Calculated properties

* Zr2Ti2CrN5 (space group I4/mmm), (110) surface, 4.4 Å film: r²SCAN surface energy σ 1.4 J m-2
* zirconium niobium nitride (ZrNb2N) (space group No. 129), (100)-oriented surface, 4.9 Å thick: MS0 (remark: doubtful: it includes the strain energy of another functional's geometry) surface energy σ 2.3 J m-2